Calculated properties

## MgCdZn$_{2}$S$_{4}$ [I$\bar{4}$2m, #121], neutral cadmium vacancy, Cd-rich regime
r2SCAN+rVV10 results
formation energy E$_{f}$: 4.4 eV

## (010) Mn$_{5}$Fe surface [Cmmm, #65]
DFT (r2SCAN) results
molecular H$_{2}$O adsorption energy (DFT, r2SCAN): -0.45 eV